When lattice diffusion of Sn in Cu is calculated with DFT (PBEsol) (remark: the same calculation in r2SCAN missed its lab check), the diffusion barrier of the Sn_CuV_Cu pair is 0.86 eV.